Relaxed structures from a DFT study of P on S's site in free-standing monolayer WS2 (2H) under 2% biaxial compression

They can include metastable forms and reference structures, such as a clean host or a free molecule. Learned potentials proposed many of the starting structures, and made any amorphous part.

A slab (PS71W36, charge +2, net moment 1 μB), relaxed in r2SCAN+rVV10:
108
Lattice="18.6395 0 0 -9.3197 16.1423 0 0 0 19" pbc="T T F"
S -0.001 1.801 7.854
S 3.12 1.793 7.871
S 6.219 1.791 7.886
S 9.319 1.794 7.89
S 12.42 1.791 7.887
S 15.519 1.793 7.874
S -1.552 4.488 7.89
S 1.55 4.487 7.89
S 4.664 4.49 7.887
S 7.769 4.485 7.888
S 10.87 4.485 7.889
S 13.975 4.49 7.887
S -3.107 7.179 7.891
S 0 7.181 7.89
S 3.107 7.179 7.891
S 6.212 7.177 7.892
S 9.319 7.178 7.893
S 12.427 7.177 7.892
S -4.66 9.867 7.894
S -1.551 9.865 7.894
S 1.551 9.864 7.895
S 4.659 9.867 7.895
S 7.766 9.865 7.892
S 10.872 9.864 7.892
S -6.206 12.551 7.886
S -3.105 12.552 7.891
S 0 12.555 7.895
S 3.105 12.553 7.892
S 6.206 12.551 7.887
S 9.319 12.554 7.89
S -7.763 15.239 7.876
S -4.656 15.243 7.888
S -1.55 15.242 7.888
S 1.55 15.242 7.888
S 4.655 15.243 7.888
S 7.763 15.241 7.878
W 0.002 0.035 9.45
W 3.102 0.008 9.463
W 9.32 -0.001 9.477
W 15.535 0.008 9.465
W 1.546 2.661 9.461
W 4.662 2.693 9.468
W 7.765 2.691 9.476
W 10.873 2.691 9.476
W 13.977 2.694 9.469
W 17.093 2.663 9.463
W -3.109 5.383 9.474
W -0.001 5.391 9.474
W 3.108 5.383 9.474
W 6.217 5.381 9.476
W 9.319 5.383 9.478
W 12.421 5.381 9.476
W -4.66 8.073 9.48
W -1.555 8.071 9.481
W 1.554 8.07 9.481
W 4.659 8.073 9.48
W 7.764 8.072 9.48
W 10.874 8.072 9.48
W -6.216 10.763 9.48
W -3.104 10.762 9.481
W 0 10.762 9.483
W 3.104 10.762 9.481
W 6.215 10.763 9.48
W 9.32 10.763 9.477
W -7.759 13.45 9.47
W -4.658 13.449 9.476
W -1.556 13.452 9.48
W 1.555 13.452 9.48
W 4.658 13.45 9.477
W 7.758 13.45 9.471
W -3.1 16.14 9.474
W 3.099 16.14 9.475
S -1.552 4.468 11.05
S 1.551 4.466 11.048
S -7.776 15.258 11.045
S 7.777 15.259 11.044
P -0.001 1.801 11.146
S 3.104 1.795 11.055
S 6.211 1.792 11.06
S 9.319 1.795 11.063
S 12.428 1.793 11.06
S 15.535 1.795 11.056
S 4.66 4.484 11.059
S 7.767 4.483 11.065
S 10.871 4.483 11.065
S 13.978 4.484 11.06
S -3.108 7.171 11.067
S 0 7.172 11.069
S 3.107 7.171 11.067
S 6.212 7.173 11.066
S 9.319 7.176 11.066
S 12.426 7.173 11.066
S -4.661 9.867 11.067
S -1.553 9.864 11.07
S 1.552 9.864 11.07
S 4.66 9.866 11.068
S 7.768 9.866 11.067
S 10.871 9.866 11.066
S -6.212 12.558 11.065
S -3.108 12.556 11.068
S -0.001 12.558 11.067
S 3.107 12.556 11.068
S 6.212 12.558 11.066
S 9.319 12.563 11.058
S -1.553 15.245 11.067
S 1.552 15.245 11.067
S -4.667 15.252 11.055
S 4.665 15.251 11.057

A slab (PS71W36, charge +2, net moment 3 μB), relaxed in r2SCAN+rVV10:
108
Lattice="18.6395 0 0 -9.3197 16.1423 0 0 0 19" pbc="T T F"
S 0.001 1.793 7.925
S 3.115 1.784 7.922
S 6.218 1.79 7.913
S 9.32 1.793 7.91
S 12.422 1.79 7.912
S 15.525 1.784 7.921
S -1.549 4.495 7.922
S 1.55 4.495 7.922
S 4.659 4.483 7.914
S 7.767 4.483 7.909
S 10.873 4.484 7.909
S 13.981 4.483 7.914
S -3.106 7.179 7.913
S 0 7.18 7.915
S 3.107 7.179 7.913
S 6.214 7.174 7.909
S 9.32 7.174 7.908
S 12.427 7.174 7.909
S -4.659 9.865 7.91
S -1.553 9.867 7.91
S 1.554 9.867 7.91
S 4.66 9.865 7.91
S 7.767 9.865 7.91
S 10.873 9.865 7.91
S -6.209 12.552 7.914
S -3.104 12.553 7.91
S 0 12.555 7.91
S 3.105 12.554 7.91
S 6.209 12.552 7.913
S 9.32 12.556 7.915
S -7.754 15.243 7.923
S -4.654 15.242 7.916
S -1.551 15.244 7.91
S 1.552 15.244 7.91
S 4.655 15.242 7.916
S 7.756 15.242 7.922
W 9.32 -0.001 9.497
W 1.562 2.695 9.514
W 4.669 2.688 9.501
W 7.77 2.69 9.497
W 10.871 2.69 9.497
W 13.971 2.688 9.5
W 17.079 2.694 9.514
W -3.109 5.389 9.5
W 0 5.395 9.509
W 3.109 5.389 9.501
W 6.214 5.381 9.497
W 9.32 5.38 9.495
W 12.426 5.381 9.497
W -4.661 8.073 9.498
W -1.554 8.077 9.5
W 1.555 8.077 9.5
W 4.662 8.073 9.497
W 7.767 8.071 9.495
W 10.873 8.071 9.496
W -6.212 10.759 9.499
W -3.106 10.761 9.498
W 0 10.763 9.497
W 3.106 10.762 9.497
W 6.212 10.758 9.498
W 9.32 10.76 9.498
W -7.76 13.445 9.502
W -4.655 13.447 9.501
W 4.655 13.447 9.5
W 7.761 13.445 9.502
W -1.552 13.45 9.498
W 1.552 13.451 9.497
W -6.2 16.135 9.51
W -3.1 16.14 9.501
W 3.101 16.14 9.5
W 6.202 16.135 9.509
W 9.32 16.133 9.514
P 0 1.793 11.067
S 3.126 1.788 11.092
S 6.223 1.791 11.087
S 9.32 1.793 11.085
S 12.418 1.791 11.087
S 15.514 1.787 11.091
S -1.557 4.502 11.091
S 1.558 4.503 11.091
S 4.664 4.486 11.086
S 7.768 4.485 11.083
S 10.872 4.485 11.083
S 13.976 4.486 11.085
S -3.109 7.182 11.087
S 0 7.189 11.091
S 3.11 7.183 11.087
S 6.215 7.174 11.083
S 9.32 7.173 11.082
S 12.425 7.175 11.083
S -4.659 9.864 11.085
S -1.553 9.869 11.086
S 1.554 9.87 11.086
S 4.66 9.864 11.085
S 7.767 9.862 11.084
S 10.873 9.862 11.084
S -6.207 12.548 11.088
S 6.207 12.548 11.087
S -3.102 12.552 11.087
S 0.001 12.555 11.085
S 3.102 12.552 11.086
S 9.32 12.551 11.087
S -7.752 15.233 11.092
S -4.646 15.237 11.092
S -1.548 15.242 11.087
S 1.549 15.242 11.086
S 4.647 15.238 11.091
S 7.753 15.232 11.092

A slab (PS71W36, charge +1), relaxed in r2SCAN+rVV10:
108
Lattice="18.6395 0 0 -9.3197 16.1423 0 0 0 19" pbc="T T F"
S 0.001 1.805 7.863
S 3.125 1.791 7.869
S 6.218 1.791 7.887
S 9.321 1.794 7.89
S 12.422 1.79 7.889
S 15.515 1.79 7.87
S -1.545 4.485 7.899
S 1.547 4.485 7.899
S 4.665 4.493 7.888
S 7.772 4.484 7.89
S 10.869 4.485 7.89
S 13.977 4.492 7.889
S -3.107 7.177 7.897
S 0.001 7.183 7.894
S 3.108 7.176 7.897
S 6.211 7.176 7.896
S 9.321 7.179 7.895
S 12.429 7.176 7.896
S -4.658 9.867 7.898
S -1.549 9.861 7.901
S 1.551 9.862 7.901
S 4.66 9.867 7.898
S 7.768 9.864 7.896
S 10.872 9.864 7.895
S -6.204 12.549 7.887
S -3.105 12.549 7.894
S 3.107 12.549 7.895
S 6.205 12.549 7.889
S 0.001 12.554 7.898
S 9.32 12.556 7.893
S -7.763 15.24 7.876
S -4.654 15.243 7.888
S -1.547 15.239 7.888
S 1.549 15.239 7.889
S 4.656 15.242 7.89
S 7.764 15.239 7.877
W 0 0.032 9.446
W 3.104 0.011 9.463
W 9.32 -0.001 9.476
W 15.538 0.011 9.464
W 1.562 2.653 9.469
W 4.66 2.696 9.467
W 7.767 2.69 9.475
W 10.875 2.69 9.475
W 13.98 2.696 9.468
W 17.079 2.653 9.468
W -3.108 5.38 9.478
W 0.001 5.4 9.481
W 3.11 5.379 9.478
W 6.22 5.379 9.477
W 9.32 5.384 9.478
W 12.421 5.379 9.477
W -4.658 8.075 9.483
W -1.554 8.066 9.486
W 1.555 8.067 9.486
W 4.659 8.075 9.483
W 7.765 8.071 9.482
W 10.876 8.071 9.482
W -3.103 10.76 9.484
W 0 10.764 9.486
W 3.104 10.759 9.485
W 6.217 10.762 9.483
W 9.32 10.765 9.479
W 12.424 10.762 9.482
W -4.659 13.45 9.476
W -1.555 13.45 9.48
W 4.66 13.45 9.478
W -7.754 13.452 9.47
W 1.557 13.45 9.481
W 7.756 13.451 9.471
W -3.096 16.137 9.473
W 3.098 16.137 9.474
S -1.55 4.462 11.05
S -7.776 15.261 11.042
S 7.777 15.261 11.043
P 0 1.805 11.137
S 3.113 1.79 11.061
S 6.211 1.791 11.055
S 9.32 1.795 11.061
S 12.43 1.791 11.057
S 15.529 1.791 11.061
S 1.552 4.463 11.05
S 4.663 4.483 11.06
S 7.77 4.481 11.064
S 10.87 4.481 11.064
S 13.978 4.484 11.061
S -3.109 7.168 11.07
S 0.001 7.177 11.077
S 3.11 7.168 11.07
S 6.212 7.171 11.066
S 9.321 7.176 11.067
S 12.428 7.171 11.066
S -4.66 9.868 11.069
S -1.551 9.862 11.071
S 1.552 9.863 11.072
S 4.662 9.867 11.07
S 7.771 9.866 11.068
S 10.87 9.866 11.067
S -6.21 12.558 11.066
S -3.109 12.556 11.067
S 0 12.56 11.069
S 3.109 12.555 11.068
S 6.212 12.558 11.067
S 9.321 12.567 11.057
S -1.551 15.244 11.065
S 1.551 15.244 11.066
S -4.664 15.252 11.053
S 4.666 15.252 11.054

A slab (PS71W36, charge +1), relaxed in r2SCAN+rVV10:
108
Lattice="18.6395 0 0 -9.3197 16.1423 0 0 0 19" pbc="T T F"
S -0.009 1.787 7.864
S 3.112 1.793 7.877
S 6.222 1.789 7.888
S 9.318 1.791 7.897
S 12.424 1.793 7.896
S 15.536 1.786 7.899
S -1.56 4.501 7.869
S 1.557 4.49 7.876
S 4.659 4.482 7.893
S 7.766 4.485 7.895
S 10.873 4.481 7.895
S 13.971 4.482 7.888
S -3.106 7.18 7.888
S 0 7.179 7.89
S 3.108 7.184 7.888
S 6.215 7.173 7.895
S 9.316 7.171 7.895
S 12.424 7.177 7.89
S -4.66 9.864 7.891
S -1.551 9.872 7.889
S 1.558 9.868 7.894
S 4.658 9.863 7.897
S 7.764 9.865 7.895
S 10.875 9.86 7.89
S 9.315 12.547 7.888
S -6.208 12.552 7.889
S -3.098 12.553 7.889
S 0.001 12.555 7.897
S 3.107 12.559 7.9
S 6.212 12.553 7.896
S -7.754 15.231 7.871
S -4.655 15.242 7.889
S -1.549 15.247 7.894
S 1.558 15.244 7.9
S 4.653 15.241 7.893
S 7.762 15.25 7.899
W 1.525 2.676 9.446
W 0.034 0.01 9.47
W 6.215 0 9.477
W 12.43 0.003 9.485
W -1.525 2.716 9.467
W 4.666 2.68 9.471
W 7.765 2.692 9.482
W 10.87 2.687 9.482
W 13.98 2.692 9.477
W -0.007 5.371 9.463
W 3.101 5.39 9.471
W 6.21 5.379 9.479
W 9.321 5.378 9.482
W 12.426 5.386 9.477
W 15.529 5.378 9.468
W -4.659 8.07 9.476
W -1.553 8.082 9.474
W 1.555 8.073 9.477
W 4.661 8.068 9.482
W 7.766 8.073 9.482
W 10.87 8.069 9.479
W -6.213 10.762 9.476
W -3.106 10.762 9.477
W 0.003 10.759 9.481
W 3.107 10.765 9.484
W 6.209 10.76 9.482
W 9.324 10.757 9.477
W -4.65 13.446 9.474
W 7.769 13.45 9.477
W 10.868 13.448 9.468
W -1.553 13.454 9.481
W 1.551 13.45 9.485
W 4.664 13.452 9.485
W -6.223 16.139 9.464
W 0.003 16.14 9.484
W 6.197 16.131 9.48
S 3.087 1.794 11.042
S 15.553 1.801 11.049
S 1.545 4.467 11.043
P -0.009 1.787 11.136
S 6.212 1.79 11.067
S 9.317 1.793 11.069
S 12.43 1.798 11.069
S -1.553 4.489 11.061
S 4.65 4.477 11.057
S 7.764 4.486 11.067
S 10.876 4.484 11.066
S 13.979 4.485 11.06
S -3.102 7.173 11.057
S -0.003 7.166 11.053
S 3.103 7.174 11.066
S 6.214 7.171 11.067
S 9.318 7.172 11.066
S 12.427 7.178 11.064
S -4.661 9.863 11.062
S -1.553 9.867 11.066
S 1.554 9.863 11.067
S 4.658 9.861 11.069
S 7.768 9.867 11.066
S 10.877 9.863 11.064
S -6.213 12.559 11.057
S -3.104 12.554 11.066
S -0.003 12.552 11.068
S 3.108 12.557 11.071
S 6.22 12.555 11.069
S 9.321 12.552 11.061
S -7.762 15.242 11.062
S -4.668 15.246 11.055
S -1.555 15.247 11.067
S 1.556 15.245 11.07
S 4.658 15.244 11.075
S 7.782 15.257 11.051

A slab (PS71W36, charge +1, net moment 2 μB), relaxed in r2SCAN+rVV10:
108
Lattice="18.6395 0 0 -9.3197 16.1423 0 0 0 19" pbc="T T F"
S 0 1.794 7.859
S 3.113 1.791 7.88
S 6.218 1.791 7.888
S 9.32 1.792 7.893
S 12.422 1.791 7.889
S 15.526 1.791 7.881
S -1.554 4.491 7.881
S 1.554 4.491 7.88
S 4.663 4.486 7.888
S 7.768 4.484 7.891
S 10.872 4.484 7.891
S 13.976 4.486 7.888
S -3.107 7.18 7.889
S 0 7.179 7.889
S 3.107 7.18 7.888
S 6.214 7.176 7.891
S 9.32 7.174 7.893
S 12.426 7.175 7.891
S -4.659 9.865 7.893
S -1.552 9.867 7.892
S 1.553 9.867 7.892
S 4.659 9.865 7.894
S 7.766 9.864 7.891
S 10.874 9.864 7.891
S -6.208 12.552 7.888
S -3.104 12.554 7.891
S 0 12.555 7.895
S 3.105 12.554 7.892
S 6.208 12.552 7.889
S 9.32 12.551 7.888
S -7.761 15.241 7.88
S -4.655 15.243 7.888
S -1.551 15.244 7.891
S 1.552 15.244 7.892
S 4.656 15.243 7.889
S 7.761 15.241 7.881
W 0 0.022 9.46
W 3.106 0 9.467
W 6.216 -0.001 9.476
W 12.424 -0.001 9.477
W 15.533 0 9.468
W -1.535 2.68 9.46
W 1.535 2.679 9.459
W 4.662 2.689 9.47
W 7.766 2.69 9.477
W 10.874 2.69 9.478
W 13.977 2.689 9.471
W -3.107 5.383 9.47
W 0 5.38 9.468
W 3.107 5.383 9.47
W 6.214 5.381 9.475
W 9.32 5.38 9.478
W 12.425 5.381 9.476
W -4.659 8.071 9.478
W -1.554 8.073 9.477
W 1.554 8.073 9.477
W 4.659 8.071 9.478
W 7.766 8.071 9.478
W 10.874 8.071 9.478
W -6.213 10.762 9.478
W -3.105 10.762 9.479
W 0 10.761 9.48
W 3.105 10.762 9.48
W 6.213 10.762 9.478
W 9.32 10.76 9.476
W -4.658 13.45 9.476
W -7.764 13.45 9.47
W -1.554 13.452 9.48
W 1.554 13.452 9.48
W 4.658 13.45 9.477
W 7.764 13.45 9.47
W 0 16.14 9.479
S 3.095 1.796 11.049
S -1.55 4.472 11.05
S 1.55 4.472 11.05
S -7.775 15.254 11.049
S 7.775 15.254 11.05
P 0 1.794 11.141
S 6.21 1.793 11.062
S 9.32 1.794 11.064
S 12.429 1.793 11.062
S 15.545 1.797 11.05
S 4.657 4.482 11.057
S 7.765 4.484 11.063
S 10.874 4.484 11.064
S 13.982 4.482 11.057
S -3.105 7.172 11.062
S 0 7.169 11.059
S 3.105 7.172 11.062
S 6.213 7.173 11.064
S 9.32 7.174 11.064
S 12.427 7.173 11.064
S -4.66 9.865 11.064
S -1.553 9.864 11.066
S 1.553 9.864 11.066
S 4.66 9.864 11.064
S 7.767 9.866 11.064
S 10.873 9.866 11.064
S -6.214 12.558 11.062
S -3.107 12.556 11.066
S 0 12.555 11.066
S 3.107 12.556 11.066
S 6.215 12.558 11.063
S 9.32 12.558 11.057
S -4.664 15.248 11.059
S -1.554 15.245 11.066
S 1.554 15.245 11.066
S 4.665 15.248 11.06

A slab (PS71W36, net moment 1 μB), relaxed in r2SCAN+rVV10:
108
Lattice="18.6395 0 0 -9.3197 16.1423 0 0 0 19" pbc="T T F"
S 0.006 1.796 7.867
S 3.115 1.787 7.885
S 6.215 1.792 7.893
S 9.32 1.792 7.893
S 12.421 1.79 7.887
S 15.522 1.79 7.872
S -1.548 4.486 7.886
S 1.552 4.492 7.886
S 4.665 4.486 7.888
S 7.768 4.482 7.893
S 10.872 4.484 7.892
S 13.98 4.487 7.889
S -3.106 7.179 7.89
S 0.001 7.18 7.889
S 3.107 7.176 7.892
S 6.213 7.176 7.893
S 9.322 7.175 7.894
S 12.428 7.174 7.894
S -4.658 9.866 7.895
S -1.553 9.864 7.896
S 1.551 9.866 7.893
S 4.66 9.865 7.893
S 7.767 9.862 7.892
S 10.874 9.865 7.894
S -6.208 12.553 7.89
S -3.106 12.555 7.896
S 0 12.554 7.895
S 3.103 12.551 7.891
S 6.208 12.551 7.887
S 9.323 12.554 7.889
S -7.761 15.247 7.886
S -4.654 15.242 7.89
S -1.552 15.242 7.893
S 1.549 15.243 7.891
S 4.656 15.243 7.889
S 7.759 15.237 7.872
W 3.115 0.002 9.471
W 9.319 -0.001 9.479
W 15.54 0.004 9.463
W 18.624 0.017 9.457
W 1.544 2.682 9.472
W 4.66 2.694 9.472
W 7.768 2.688 9.478
W 10.875 2.69 9.477
W 13.979 2.687 9.467
W 17.093 2.666 9.458
W -3.104 5.384 9.471
W 0.006 5.387 9.472
W 3.11 5.378 9.472
W 6.215 5.381 9.477
W 9.32 5.381 9.478
W 12.426 5.378 9.475
W -4.658 8.071 9.479
W -1.553 8.069 9.478
W 1.553 8.073 9.478
W 4.659 8.072 9.478
W 7.767 8.07 9.478
W 10.876 8.072 9.479
W -6.212 10.762 9.479
W -3.105 10.762 9.481
W 0 10.762 9.481
W 3.105 10.76 9.478
W 6.215 10.762 9.477
W 9.318 10.762 9.476
W 4.656 13.448 9.473
W -7.761 13.452 9.471
W -4.661 13.452 9.479
W -1.552 13.45 9.481
W 1.555 13.452 9.479
W 7.763 13.453 9.467
W -3.104 16.139 9.478
W 3.102 16.14 9.473
S -1.547 4.464 11.045
S -7.78 15.261 11.044
P 0.008 1.798 11.133
S 3.1 1.795 11.057
S 6.209 1.794 11.061
S 9.322 1.794 11.063
S 12.43 1.791 11.058
S 15.542 1.792 11.052
S 1.552 4.476 11.056
S 4.66 4.484 11.06
S 7.767 4.482 11.063
S 10.874 4.483 11.063
S 13.986 4.48 11.055
S -3.105 7.17 11.064
S 0.002 7.172 11.063
S 3.106 7.17 11.061
S 6.212 7.174 11.063
S 9.322 7.175 11.063
S 12.428 7.171 11.063
S -4.659 9.865 11.065
S -1.552 9.862 11.065
S 1.553 9.864 11.065
S 4.661 9.866 11.063
S 7.767 9.865 11.063
S 10.872 9.867 11.063
S -6.215 12.558 11.064
S -3.108 12.556 11.065
S 0.002 12.556 11.066
S 3.107 12.554 11.063
S 6.213 12.559 11.059
S 9.32 12.562 11.055
S -4.661 15.247 11.063
S -1.553 15.244 11.066
S 1.554 15.245 11.064
S 4.667 15.249 11.052
S 7.771 15.254 11.051

A slab (PS71W36, charge +1), relaxed in HSE06:
108
Lattice="18.5744 0 0 -9.2872 16.0859 0 0 0 19" pbc="T T F"
S 0.001 1.8 7.866
S 3.116 1.786 7.871
S 6.197 1.785 7.893
S 9.287 1.788 7.894
S 12.377 1.785 7.892
S 15.458 1.786 7.869
S -1.541 4.469 7.905
S 1.542 4.47 7.906
S 4.649 4.478 7.893
S 7.744 4.47 7.895
S 10.83 4.47 7.894
S 13.926 4.478 7.892
S -3.096 7.152 7.901
S 0 7.158 7.898
S 3.097 7.151 7.902
S 6.19 7.152 7.901
S 9.287 7.155 7.9
S 12.385 7.152 7.9
S -4.643 9.833 7.903
S -1.545 9.827 7.905
S 1.545 9.827 7.905
S 4.644 9.832 7.903
S 7.741 9.83 7.9
S 10.834 9.83 7.9
S -6.183 12.505 7.892
S -3.095 12.506 7.899
S 0 12.509 7.901
S 3.095 12.505 7.898
S 6.183 12.505 7.891
S 9.288 12.512 7.9
S -7.735 15.186 7.88
S -4.638 15.189 7.894
S -1.543 15.186 7.892
S 1.542 15.186 7.891
S 4.639 15.189 7.893
S 7.736 15.184 7.878
W -0.002 0.032 9.438
W 3.094 0.015 9.462
W 9.287 -0.001 9.475
W 15.484 0.015 9.46
W 1.56 2.641 9.468
W 17.014 2.639 9.465
W 4.644 2.687 9.468
W 7.74 2.682 9.475
W 10.835 2.682 9.474
W 13.931 2.687 9.466
W 0.001 5.383 9.482
W 3.101 5.361 9.479
W 6.198 5.361 9.478
W 9.287 5.365 9.478
W 12.377 5.36 9.477
W 15.474 5.362 9.478
W -4.643 8.046 9.483
W -1.548 8.038 9.486
W 1.548 8.038 9.486
W 4.643 8.046 9.483
W 7.738 8.044 9.482
W 10.837 8.044 9.482
W -6.194 10.726 9.482
W -3.093 10.722 9.484
W 0 10.726 9.485
W 3.093 10.722 9.483
W 6.195 10.726 9.482
W 9.287 10.726 9.479
W -7.726 13.406 9.472
W -4.644 13.402 9.477
W -1.55 13.404 9.48
W 1.55 13.404 9.479
W 4.643 13.401 9.475
W 7.727 13.406 9.471
W -3.086 16.081 9.473
W 3.086 16.081 9.472
S 12.385 1.785 11.05
S -1.546 4.445 11.042
S 1.547 4.447 11.044
S -7.75 15.212 11.034
S -4.649 15.2 11.047
S 4.65 15.2 11.045
S 7.749 15.211 11.035
P 0.001 1.801 11.134
S 3.103 1.785 11.058
S 6.19 1.785 11.051
S 9.288 1.788 11.055
S 15.472 1.784 11.057
S 4.648 4.468 11.057
S 7.743 4.466 11.06
S 10.832 4.466 11.059
S 13.927 4.468 11.055
S -3.099 7.143 11.065
S 3.099 7.144 11.065
S 6.191 7.147 11.062
S 12.384 7.147 11.061
S 0 7.152 11.073
S 9.288 7.152 11.062
S -4.645 9.833 11.065
S -1.546 9.828 11.066
S 1.547 9.829 11.066
S 4.645 9.833 11.064
S 7.742 9.832 11.063
S 10.832 9.832 11.063
S -6.189 12.515 11.063
S -3.097 12.512 11.062
S 0 12.516 11.063
S 3.097 12.512 11.061
S 6.189 12.515 11.062
S 9.287 12.524 11.052
S -1.545 15.191 11.06
S 1.546 15.191 11.06

A slab (PS71W36, net moment 1 μB), relaxed in HSE06:
108
Lattice="18.5744 0 0 -9.2872 16.0859 0 0 0 19" pbc="T T F"
S 0.006 1.792 7.869
S 3.106 1.782 7.888
S 6.194 1.786 7.898
S 9.287 1.787 7.899
S 12.376 1.785 7.892
S 15.464 1.785 7.871
S -1.543 4.47 7.892
S 1.548 4.478 7.891
S 4.65 4.472 7.893
S 7.742 4.468 7.899
S 10.834 4.47 7.898
S 13.93 4.473 7.895
S -3.095 7.154 7.897
S 0 7.155 7.896
S 3.096 7.152 7.898
S 6.192 7.151 7.899
S 9.289 7.151 7.901
S 12.384 7.15 7.901
S -4.642 9.831 7.903
S -1.548 9.83 7.903
S 1.546 9.832 7.9
S 4.643 9.831 7.899
S 7.74 9.828 7.898
S 10.836 9.831 7.901
S -6.187 12.509 7.897
S -3.096 12.511 7.903
S -0.001 12.51 7.902
S 3.092 12.508 7.896
S 6.186 12.506 7.892
S 9.291 12.509 7.896
S -7.735 15.195 7.89
S -4.638 15.189 7.896
S -1.547 15.189 7.899
S 1.543 15.19 7.896
S 4.639 15.189 7.894
S 7.731 15.181 7.872
W 3.105 0.006 9.471
W 9.286 -0.001 9.479
W 12.377 -0.001 9.473
W 15.488 0.006 9.46
W 18.552 0.017 9.45
W 1.54 2.673 9.471
W 4.644 2.686 9.472
W 7.741 2.68 9.479
W 10.836 2.682 9.478
W 13.931 2.677 9.467
W 17.027 2.652 9.452
W -3.094 5.365 9.473
W 0.009 5.368 9.472
W 3.101 5.36 9.473
W 6.194 5.363 9.478
W 9.288 5.362 9.48
W 12.382 5.36 9.477
W -4.642 8.043 9.482
W -1.548 8.04 9.481
W 1.547 8.045 9.479
W 4.643 8.044 9.479
W 7.74 8.043 9.48
W 10.837 8.044 9.482
W -6.191 10.726 9.482
W -3.095 10.724 9.484
W 0 10.724 9.483
W 3.095 10.723 9.48
W 6.193 10.724 9.478
W 9.286 10.724 9.478
W -7.734 13.405 9.473
W -4.646 13.406 9.48
W -1.547 13.404 9.482
W 1.549 13.405 9.479
W 4.64 13.4 9.473
W 7.735 13.407 9.467
W -3.094 16.083 9.479
S 15.488 1.785 11.047
S -1.541 4.444 11.037
S -7.756 15.211 11.036
S 4.652 15.197 11.044
S 7.743 15.203 11.045
P 0.011 1.795 11.131
S 3.091 1.79 11.053
S 6.188 1.788 11.056
S 9.289 1.788 11.059
S 12.387 1.785 11.054
S 1.548 4.46 11.052
S 4.645 4.469 11.056
S 7.74 4.467 11.059
S 10.836 4.467 11.06
S 13.936 4.464 11.051
S -3.094 7.144 11.062
S 0.002 7.146 11.06
S 3.095 7.145 11.057
S 6.191 7.15 11.06
S 9.289 7.15 11.061
S 12.384 7.146 11.06
S -4.643 9.83 11.063
S -1.547 9.828 11.063
S 1.548 9.83 11.062
S 4.645 9.831 11.059
S 7.74 9.831 11.06
S 10.833 9.833 11.06
S -6.194 12.515 11.062
S -3.097 12.513 11.062
S 0.002 12.512 11.062
S 3.097 12.512 11.06
S 6.191 12.515 11.055
S 9.287 12.519 11.051
S -4.646 15.196 11.059
S -1.548 15.192 11.062
S 1.549 15.192 11.059

A slab (PS71W36, charge -1), relaxed in r2SCAN+rVV10:
108
Lattice="18.6395 0 0 -9.3197 16.1423 0 0 0 19" pbc="T T F"
S 0.001 1.793 7.875
S 3.112 1.786 7.884
S 6.216 1.79 7.892
S 9.32 1.792 7.896
S 12.425 1.79 7.893
S 15.529 1.786 7.885
S -1.549 4.492 7.885
S 1.55 4.492 7.885
S 4.66 4.484 7.89
S 7.767 4.483 7.896
S 10.873 4.483 7.896
S 13.98 4.484 7.891
S -3.105 7.178 7.893
S 0.001 7.18 7.892
S 3.106 7.178 7.893
S 6.213 7.175 7.896
S 9.32 7.174 7.897
S 12.428 7.175 7.896
S -4.658 9.865 7.896
S -1.552 9.867 7.897
S 1.553 9.867 7.897
S 4.659 9.865 7.897
S 7.766 9.865 7.896
S 10.874 9.865 7.896
S -6.209 12.554 7.892
S -3.103 12.554 7.896
S 0.001 12.555 7.898
S 3.105 12.554 7.897
S 6.21 12.554 7.893
S 9.32 12.555 7.891
S -7.757 15.245 7.885
S -4.655 15.242 7.891
S -1.551 15.243 7.896
S 1.552 15.243 7.897
S 4.656 15.243 7.892
S 7.758 15.244 7.885
W 0.001 0.012 9.467
W 9.32 -0.001 9.482
W -1.542 2.684 9.468
W 1.543 2.684 9.467
W 4.66 2.688 9.471
W 7.766 2.688 9.48
W 10.874 2.688 9.48
W 13.981 2.688 9.472
W -3.104 5.381 9.472
W 0 5.384 9.472
W 3.105 5.381 9.472
W 6.212 5.38 9.478
W 9.32 5.38 9.48
W 12.428 5.38 9.478
W -4.658 8.071 9.48
W -1.552 8.073 9.479
W 1.553 8.073 9.479
W 4.658 8.071 9.48
W 7.766 8.071 9.48
W 10.874 8.071 9.48
W -6.211 10.763 9.48
W -3.105 10.762 9.482
W 0.001 10.762 9.483
W 3.106 10.762 9.482
W 6.212 10.763 9.48
W 9.32 10.763 9.478
W -7.764 13.454 9.471
W -4.657 13.452 9.478
W -1.552 13.451 9.482
W 1.553 13.451 9.483
W 4.658 13.452 9.479
W 7.766 13.454 9.472
W -6.209 16.14 9.471
W -3.105 16.14 9.478
W 3.106 16.14 9.479
W 6.211 16.141 9.472
P 0.001 1.793 11.125
S 3.094 1.795 11.053
S 6.208 1.793 11.061
S 9.32 1.793 11.065
S 12.432 1.793 11.062
S 15.547 1.795 11.054
S -1.547 4.472 11.054
S 1.548 4.472 11.054
S 4.654 4.48 11.057
S 7.765 4.483 11.063
S 10.875 4.483 11.063
S 13.986 4.48 11.057
S -3.103 7.17 11.062
S 0 7.172 11.062
S 3.104 7.17 11.062
S 6.212 7.173 11.064
S 9.32 7.174 11.064
S 12.429 7.173 11.064
S -4.659 9.864 11.065
S -1.553 9.864 11.067
S 1.554 9.864 11.067
S 4.66 9.865 11.066
S 7.767 9.867 11.064
S 10.873 9.867 11.063
S -6.215 12.56 11.061
S -3.107 12.555 11.066
S 0.001 12.555 11.068
S 3.108 12.556 11.067
S 6.216 12.56 11.062
S 9.321 12.562 11.057
S -4.662 15.247 11.061
S -1.554 15.246 11.066
S 1.554 15.246 11.066
S 4.663 15.247 11.062
S -7.773 15.256 11.053
S 7.775 15.256 11.054
